Simulation summary

ErS2 (P4/nmm, #129) was studied in r2SCAN, where its wavelength (dip in reflectance) equals 430 nm and its reflectance (dip in reflectance) equals 13 %. PdRhSc2 (Fm-3m, #225) was studied in r2SCAN, where its wavelength (dip in reflectance) equals 450 nm and its reflectance (dip in reflectance) equals 28 %.